| Crystal | Symmetry | Case | Theory | Softest optical mode frequency at q = 0 (negative if unstable) [cm-1] |
|---|---|---|---|---|
| hexagonal BI3 | P6_3/m | under an applied pressure of 8 GPa | rVV10 | 54.58 |
| rock-salt PbTe | Fm-3m | +2.4% uniaxial strain along [111] | DFT-PBEsol | 31.73 |
| tetragonal Ag2ZnPbTe4 | I-42m | - | DFT-r2SCAN | 32.20 |
| monoclinic Zr5Al2 | C2/m | under an applied pressure of 6 GPa | DFT-PBEsol | 113.6 |